Task: estimate the rMS-RPBEl result for NaAgBaFeV2O8 [P3m1] (remark: doubtful: it includes the strain energy of another functional's geometry).
Answer: E<sub>form</sub> -1.90 eV/atom

Q: What does DFT-HSE06 give for KNa<sub>4</sub>Cl<sub>5</sub> [Immm]?
A: The E<sub>form</sub> is -1.95 eV/atom.

Q: What does vdW-DF2 give for Sc<sub>5</sub>P<sub>4</sub>Sb [R-3m] (remark: doubtful: it includes the strain energy of another functional's geometry)?
A: The E<sub>form</sub> is -1.38 eV/atom.

Task: estimate the rev-vdW-DF2 result for PdHBr6 [C2/m].
Answer: E<sub>form</sub> -0.33 eV/atom

Q: What does DFT-PBEsol give for Pd3Ag2Sn [Cmmm]?
A: The E<sub>form</sub> is -0.31 eV/atom.

Task: estimate the DFT-PBEsol result for V<sub>3</sub>Mn<sub>4</sub>Ga [Pmmm].
Answer: E<sub>form</sub> -0.28 eV/atom

Task: estimate the DFT-r2SCAN result for SrZrSO<sub>6</sub> [P312].
Answer: E<sub>form</sub> -2.38 eV/atom

Q: What does DFT (LDA) give for Si3NbO8 [Cmmm]?
A: The E<sub>form</sub> is -2.32 eV/atom.

Task: estimate the DFT-HSE06 result for CdGe<sub>3</sub>C<sub>2</sub> [P3m1] (remark: doubtful: it includes the strain energy of another functional's geometry).
Answer: E<sub>form</sub> 0.97 eV/atom

Q: What does DFT-PBEsol give for La<sub>6</sub>CuAgAl<sub>6</sub>Si<sub>4</sub> [P-62m]?
A: The E<sub>form</sub> is -0.57 eV/atom.

Q: What does PBEsol+D4+SOC give for Sb<sub>3</sub>S<sub>4</sub> [P6<sub>3</sub>/m] (remark: doubtful: it includes the strain energy of another functional's geometry)?
A: The E<sub>form</sub> is -0.16 eV/atom.

Task: estimate the DFT-PBEsol result for Ti<sub>2</sub>IrAl<sub>5</sub> [C2/m].
Answer: E<sub>form</sub> -0.41 eV/atom

Q: What does DFT-r2SCAN give for Ti<sub>2</sub>Co<sub>3</sub>Al [P4/mmm]?
A: The E<sub>form</sub> is -0.50 eV/atom.

Task: estimate the DFT-r2SCAN result for C<sub>4</sub>H<sub>6</sub>N<sub>2</sub>Te<sub>2</sub>Ge [Pmmn] (remark: doubtful: it includes the strain energy of another functional's geometry).
Answer: E<sub>form</sub> 0.09 eV/atom

Task: estimate the DFT-r2SCAN result for La<sub>2</sub>InTe [Imma] (remark: doubtful: it includes the strain energy of another functional's geometry).
Answer: E<sub>form</sub> -1.15 eV/atom

Q: What does MACE-MPA-0 (machine-learned potential) give for Au4CoSn2S7 [C2] (remark: not the ground state)?
A: The E<sub>form</sub> is -0.16 eV/atom.